r²SCAN run on LuCo3B2 (lutetium cobalt boride) in P6/mmm, fixed LuOs3B2 cell finished: mean density of states in a window of roughly ±0.2 eV centred on EF = 0.558 states/eV per atom, electron spin polarization in an energy window around EF = -31.47 %, max. atomic spin moment ms = 1.254 μ_B